Simulation summary

amorphous InGaZnO4, O atom (bonded to 3 In and 1 Zn; 3.36 Å from the defect) at an O vacancy (charge +2; the missing O was bonded to 2 In and 2 Zn; nearest metals Zn at 2.2 Å, In at 2.4 Å, In at 2.4 Å, Ga at 3.0 Å and Zn at 3.5 Å) by r²SCAN (remark: not checked against measurements; a learned potential made the glass; includes a lasting rearrangement of the glass; without the cell's charged background, about 0.2 eV higher per unit of positive charge; with the core hole its sign may differ) => initial-state ΔBE(O 1s) vs. the O mean in the defect-free film 0.33 eV, defect-induced initial-state shift in the O 1s binding energy of the same atom 0.03 eV